DD-RSH-CAM predicts that a substitutional lithium impurity at the lanthanum site in hexagonal La2O3 (remark: r2SCAN misplaces the host's 4f levels; the host's gap may be too wide) has a transition level above valence band (0/-2) of 2.25 eV and a transition level below conduction band (0/-2) of 3.98 eV. r²SCAN gives an extra Rh atom in amorphous Hf2Si2O5N2 (Fermi level at mid-gap) (remark: not checked against measurements; a learned potential made the glass) a most stable charge state of 0.00 e. r²SCAN predicts that a Zn atom (bonded to 4 O; to 5 O without the defect; 3.74 Å from the defect) at an O vacancy with one H 4.2 Å away (charge -1; as H on metal; the missing O was bonded to 2 In, 1 Ga and 1 Zn; the metals nearest to the vacant site are In at 1.6 Å, In at 2.0 Å, Zn at 2.2 Å, Ga at 3.3 Å and Ga at 3.4 Å) in InGaZnO4 (amorphous) (remark: such values missed their lab check; a learned potential made the glass; metals trap two of the electrons, and in HSE06 such forms are almost never as stable as charge +1; the sign means little, as η is near 1) has a quadrupole coupling C_Q of ⁶⁷Zn of 18.0 MHz and a field-gradient asymmetry η of 0.96. PBEsol on r2SCAN geometries predicts that Rh migration by the interstitial mechanism in Ti [P63/mmc] (remark: not checked against measurements) has a solution energy at the highest saddle (against bulk Rh) of 0.87 eV. r2SCAN with half a core hole gives an O atom (neighbours Ga at 1.81 Å (which has 4 O), Ga at 2.03 Å (6 O), Ga at 2.05 Å (5 O), Ga at 2.19 Å (5 O); 2.34 Å from the defect) at an O vacancy (charge +2; the missing O was bonded to 3 Ga; nearest metals Ga at 2.1 Å, Ga at 2.5 Å, Ga at 2.8 Å, Ga at 3.1 Å and Ga at 3.2 Å) in amorphous In-Ga oxide (In:Ga = 1:5) (remark: such values missed their lab check; a learned potential made the glass) a shift of the onset of the O K-edge absorption (relative to the same atom without the defect) of -0.58 eV and a shift of the centroid of the O K-edge absorption (relative to the same atom without the defect) of -0.35 eV. HSE06 on r2SCAN geometries gives an O atom (bonded to 3 Ga at 1.85 to 1.86 Å) in amorphous In-Ga-Zn-O (In:Ga:Zn = 1:4:1) (defect-free, quenched sample 6) (remark: such values missed their lab check; a learned potential made the glass) a quadrupole coupling C_Q of ¹⁷O of 5.30 MHz. rev-vdW-DF2//r2SCAN+rVV10 gives the reaction La(dmae)2* + F* + Hdmae(g) → La(dmae)3* + HF(g) (dmae = 2-dimethylaminoethoxide) at a top La atom (originally bonded to 9 F) on LaF3 (0001) (1.33 nm² cell) (remark: not checked against measurements; a state may be metastable; crowded by its periodic images) a reaction energy of the ligand's uptake of 0.38 eV. r2SCAN on rescaled RPBE geometries predicts that the phosphorus interstitial in Co [P6_3/mmc, no. 194] (ferromagnetic, most stable site, P next to 8 Co, P taken from PH3 with release of H2) (remark: not checked against measurements; this functional tends to overestimate metals' moments) has a solution energy (without zero-point energy) of 2.26 eV and a solution energy (with zero-point energy from RPBE) of 2.09 eV. GGA-PBEsol gives Mg substituting for Co at the coincidence interface of Si-terminated CoSi2(111) with β-Si3N4(0001) (one solute atom per 0.49 nm², matched at 4:1 surface cells, rotated by 0°, Si3N4 strained by -1.2% and -1.2%) (remark: the same calculation in r2SCAN missed its lab check; an idealized interface, with no sites tried inside the Si3N4; depends on the coverage, as the cell is narrow; the fracture surfaces are metastable) a Rice-Wang change in the work of separation per solute atom (negative if embrittling) (solute on the CoSi2 fracture surface) of -0.41 eV. TASK gives a Si vacancy near the Si4O5N2/Si(001) interface (0.6 Å into the Si from interface 2, at a site bonded to 2 O + 2 Si) (remark: one site in one model; includes a wider rearrangement of the stack; the carrier is trapped on other atoms nearby; its rebonding leaves an atom further out short of a bond; the same calculation in HSE06 missed its lab check) an effective correlation energy U (charge +1) of -0.86 eV. r2SCAN molecular dynamics gives the recoil ejection of SiCl from the surface of Si0.5Ge0.5(100)-(2×1) with one H per dimer atom and 6.5 Cl per nm² substituted for H (kick along the outward normal to the group SiCl as a whole, which has 3 Si-Ge bonds to the surface and whose Si lies 2.03 Å below the highest atom, 1.22 nm² cell at 0 K, one trajectory after a recoil of 7.543 eV) a gain in potential energy (at 12.48 fs) of 1.09 eV, a gain in potential energy (at 24.47 fs) of 2.80 eV, a gain in potential energy (at 38.27 fs) of 4.13 eV, a gain in potential energy (at 59.07 fs) of 4.82 eV, a gain in potential energy (at 79.01 fs) of 4.80 eV and a gain in potential energy (at 101.24 fs) of 5.09 eV. PBEsol ΔSCF on r2SCAN+rVV10 geometries gives a Cl atom (in Cl4W; bonded to W, and to Cu of the surface; one of 4 alike) of the adsorbed product of the step WCl5 → WCl4* + Cl* on bare Cu(100) (coverage 0.99 per nm²) (remark: not checked against measurements; may be in another magnetic state; the product may have lower forms) a core-level Cl 2p3/2 binding-energy shift (relative to Cl bonded to H in gaseous HCl, after adding the adsorbate-free surface's work function) of -4.13 eV. r2SCAN+rVV10 predicts that a zero-bias junction of w-Zn0.67Mg0.33O(0001) with Ni-terminated NiAl(001) on both sides (8 cation planes thick, ordered alloy with zigzag chains of the rarer cation, CsCl-type NiAl strained to fit the film, abrupt single-domain model) (remark: not checked against measurements) has a lower principal strain of the electrode to fit the film (positive if tensile) of -1.9 % and a higher principal strain of the electrode to fit the film (positive if tensile) of 2.0 %. transition-state theory on rev-vdW-DF2 with r2SCAN+rVV10's prefactor predicts that a single Al adatom on bare monoclinic HfO2(-111) (remark: the same calculation in r2SCAN+rVV10 missed its lab check on barriers) has a rate per path of hopping in the second easiest direction (25 °C) of 0.00030 s⁻¹, a rate per path of hopping in the second easiest direction (100 °C) of 0.63 s⁻¹, a rate per path of hopping in the second easiest direction (250 °C) of 4000 s⁻¹ and a rate per path of hopping in the second easiest direction (400 °C) of 520000 s⁻¹. r2SCAN+rVV10 on r2SCAN geometries gives interstitial Ag in amorphous HfO2 (mean over cells' lowest sites) (remark: not checked against measurements; a learned potential made the glass; charge or spin leaves the guest in some cells) a transition level above valence band (+2/+1) of 0.21 eV. PBEsol on r2SCAN+rVV10 geometries predicts that an unsupported 6-cation-layer ZrO2 (001) slab cleaved from the antipolar Pbca phase (indexed on a 10.1 × 5.3 × 5.1 Å cell, bare, doped with 2 Gd for Zr and 1 O vacancy per 53 Å² cell, dopants in the middle layers) (remark: not checked against measurements; the doped film is only metastable; includes a rearrangement of a face) has a solution energy (taking up bixbyite Gd2O3 and giving off monoclinic ZrO2) of 0.227 eV per Gd and a magnitude of the change on doping in the vacuum-level step of 0.39 eV. r²SCAN predicts that a substitutional scandium atom in W [Im-3m, no. 229] has a Bader charge of Sc of 1.40 e, a magnetic moment of Sc of 0 μB, a relaxation volume of 2.9 Å³ and a shortest Sc-W distance of 2.79 Å. r²SCAN predicts that V_O defect in the interface region of a-La2O3 on a-SiO2 (4.1 Å into the amorphous La2O3 from interface 1, at a site bonded to 4 La, Fermi level at the VBM of amorphous La2O3, against O2 molecules) (remark: one site in one model; a nearby site is lower; a lower state of another sort isn't counted; a lower structure may be missing; not checked against measurements) has a formation energy (charge +2) of 0.42 eV. PBEsol ΔSCF on r2SCAN geometries predicts that In on Sn's site next to a vacancy of O in alpha-SnO [P4/nmm] (charge -1, atom: In with 3 O at 2.35 to 2.38 Å, part of the defect) (remark: such values missed their lab check, which had only other elements) has a core-level In 3d binding-energy shift (relative to In on Sn's site at charge -1) of -0.02 eV. transition-state theory on r2SCAN+rVV10 gives one He atom in borosilicate glass with four B to 15 Si (modelled as Si30B8O72) (at one cell's bottleneck, in a ring of 8 Si and 8 O atoms, centred 2.14 Å from the nearest atom of the undisturbed glass, closest contact He to O 2.36 Å) (remark: not checked against measurements; the glass is a bond-switching model; uncertain by an order of magnitude or more; a real film may be far more permeable) a log10 of the permeability in mol/(m s Pa) (that cell's, dilute gas, 25 °C) of -16.2, a log10 of the permeability in mol/(m s Pa) (that cell's, dilute gas, 200 °C) of -14.8, a log10 of the permeability in mol/(m s Pa) (that cell's, dilute gas, 400 °C) of -14.1 and a log10 of the permeability in mol/(m s Pa) (that cell's, dilute gas, 900 °C) of -13.3. r2SCAN with half a core hole gives an O atom (neighbours In at 2.18 Å (which has 5 O), In at 2.26 Å (6 O), In at 2.28 Å (6 O), In at 2.32 Å (5 O); 2.53 Å from the defect) at an O vacancy (charge +2; the missing O was bonded to 4 In; nearest metals In at 2.3 Å, In at 2.4 Å, In at 2.6 Å, In at 2.7 Å and Ga at 3.3 Å) in amorphous In-Ga-Zn-O (In:Ga:Zn = 3:2:1) (remark: such values missed their lab check; a learned potential made the glass; the structure isn't a minimum in HSE06) a shift of the onset of the O K-edge absorption (relative to the same atom without the defect) of -0.17 eV and a shift of the centroid of the O K-edge absorption (relative to the same atom without the defect) of 0.04 eV. PBE0-D3(BJ)//ωB97X-D3(BJ) predicts that the gas-phase reaction MoCp2 + Si(OH)(OSiH3)3 → MoH(OSi(OSiH3)3)Cp2 (second reactant: a molecular model of a lone silanol; surface modeled: silica) (remark: not checked against measurements) has an activation enthalpy at 298 K (from separated reactants, singlet path) of 14.4 kJ/mol. r²SCAN predicts that a Ga atom (bonded to 4 O; 3.20 Å from the defect) at an O vacancy holding one H (charge +1; as H on metal; the missing O was bonded to 1 In, 1 Ga and 1 Zn; nearest metals Zn at 1.9 Å, In at 2.2 Å, In at 3.0 Å, Zn at 3.1 Å and Zn at 3.1 Å) in amorphous In-Ga-Zn-O (In:Ga:Zn = 2:1:3) (remark: not checked against measurements; a learned potential made the glass; includes a lasting rearrangement of the glass; without the cell's charged background, about 0.2 eV higher per unit of positive charge; with the core hole its sign may differ) has an initial-state Ga 1s binding-energy shift (relative to its element's mean in the defect-free film) of 0.05 eV and an initial-state Ga 1s binding-energy shift (relative to the same atom without the defect) of 0.26 eV. PBE0-D3(BJ)/SMD//B3LYP-D4 predicts that the breaking of the silicon-silicon bond in Si(SiH3)F2-SiH3 (a molecular model of silicon) by the HF2⁻ ion in water (no further explicit waters, etchant at 1 mol/L, associative path) (remark: this method missed its lab check; with so few waters the separated reactants lie too high, so the etchant seems too reactive) has a Gibbs energy of the reactant complex relative to the separated reactants (25 °C) of 25.4 kJ/mol, a Gibbs energy of the intermediate relative to the separated reactants (adduct, 25 °C) of -7.7 kJ/mol, a Gibbs energy of the second transition state relative to the separated reactants (Si-Si breaks and H transfer, 25 °C) of 50.6 kJ/mol and a Gibbs energy of the product complex relative to the separated reactants (25 °C) of -130.3 kJ/mol. harmonic transition-state theory on r2SCAN+rVV10//rev-vdW-DF2 gives the reaction HfH(cyclo[CCHCHCHCH])(NH)Cl* → Hf(cyclo[CCHCHCHCH])(NH)Cl* + H* on Hf/N-terminated HfN(100) (remark: the same calculation in rev-vdW-DF2 missed its lab check on barriers) a log10 of the forward rate constant in s⁻¹ (200 °C) of 5.3, a log10 of the forward rate constant in s⁻¹ (300 °C) of 6.6, a log10 of the forward rate constant in s⁻¹ (400 °C) of 7.5 and a log10 of the backward rate constant in s⁻¹ (300 °C, per site at unit coverages) of 9.4. DD-PBE0 on HSE06 geometries predicts that a complex of a substitutional germanium impurity at the indium site and a substitutional zinc impurity at the indium site in bixbyite In2O3 [Ia-3, no. 206] (charge +1, spin 1/2, on the In site with 6 O at a mean 2.18 Å and the In site with 6 O at a mean 2.19 Å, about C1 symmetry, nucleus: Zn with 5 O at 2.04 to 2.19 Å, part of the defect, 2.19 Å from the atom with the most spin) (remark: a lower, rearranged state exists; the isotropic part lacks core polarization) has an isotropic ⁶⁷Zn hyperfine coupling a of -41.2 MHz and an axial ⁶⁷Zn hyperfine coupling b (A∥ = a + 2b) of -2.71 MHz. r2SCAN+rVV10 gives SiH2(NHtBu)2 adsorbed on bare MgO(100) (coverage 0.71 per nm², intact) a shortest bond from adsorbate N to surface Mg of 2.39 Å, a shortest bond from adsorbate Si to surface O of 1.72 Å, a largest change in Si-H bond length on adsorption of 0.086 Å, a largest change in Si-N bond length on adsorption of 0.078 Å and a largest change in C-N bond length on adsorption of 0.022 Å. r2SCAN ΔSCF on r2SCAN+rVV10 geometries predicts that a Cl atom (bonded to Si and Co of the surface) of reacted TaCl5 (split into Cl3Ta (on Co and Si), Cl (on Si) and Cl (on Co and Si)) on Si-terminated bare CoSi2(111) surface (outermost trilayer Si-Co-Si) (coverage 0.91 per nm²) (remark: not checked against measurements; other products may be lower) has a core-level Cl 2p3/2 binding-energy shift (relative to Cl bonded to Ta in gaseous TaCl5, a mean over 5 such atoms, after adding the adsorbate-free surface's work function) of -1.97 eV, an initial-state part of the Cl 2p3/2 shift (relative to Cl bonded to Ta in gaseous TaCl5, a mean over 5 such atoms, after adding the adsorbate-free surface's work function) of 0.54 eV and a final-state (screening) part of the Cl 2p3/2 shift (relative to Cl bonded to Ta in gaseous TaCl5, a mean over 5 such atoms, after adding the adsorbate-free surface's work function) of -2.51 eV. HSE06 ΔSCF predicts that an O atom (bonded to 1 H at 0.99 Å and 3 Hf at 2.14 to 2.40 Å; bonded to the added H; 2.6 Å into the amorphous HfO2 from the interface) at interstitial H (charge +1; 1.8 Å into the amorphous HfO2 from the interface) in a stack of amorphous HfO2 on an amorphous InGaZn4O7 substrate (remark: atoms' shifts narrowly missed their lab check; one small model of the interface) has a core-level O 1s binding-energy shift (relative to the mean line inside the amorphous HfO2 without the defect) of 1.86 eV. ωB97M-V//r2SCAN+rVV10 gives CHF3 on 1 ML CH3-capped Si(111) (one CH3 atop each top Si) (coverage 0.87 per nm², intact) (remark: not checked against measurements) an adsorption energy (negative if bound) of -0.17 eV. transition-state theory with Eckart tunneling on CCSD(T)//ωB97X-D3(BJ) gives the gas-phase reaction GeCl3NH2 + NH3 → GeCl2(NH2)2 + HCl (remark: the same calculation in ωB97M-V missed its lab check on rates; its basis overbinds saddles with such heavy atoms, so the barrier is probably too low) a log10 of the rate constant in cm³ molecule⁻¹ s⁻¹ (100 °C, high-pressure limit) of -19.6, a log10 of the rate constant in cm³ molecule⁻¹ s⁻¹ (200 °C, high-pressure limit) of -18.5, a log10 of the rate constant in cm³ molecule⁻¹ s⁻¹ (300 °C, high-pressure limit) of -17.7 and a log10 of the rate constant in cm³ molecule⁻¹ s⁻¹ (400 °C, high-pressure limit) of -17.1. DD-r2SCAN gives a complex of a substitutional arsenic atom and a substitutional beryllium atom in C [Fd-3m, no. 227] (in its lowest form at each charge) a transition level above valence band (0/-1) of 2.25 eV, a pressure coefficient of the transition level's height above the valence band (0/-1) of 7 meV/GPa and a pressure coefficient of the transition level's depth below the conduction band (0/-1) of -1 meV/GPa.